ordered Hf₀.₅Ti₀.₅O₂(100) surface [C2, monoclinic] (4.8 Å thick) was studied in PBEsol, where its surface energy per unit area equals 0.84 J m⁻².

AgCuS₂(010) surface [P2₁/c, monoclinic] (7.2 Å thick) was studied in PBEsol (remark: doubtful: it includes the strain energy of another functional's geometry), where its surface energy per unit area equals 0.67 J m⁻².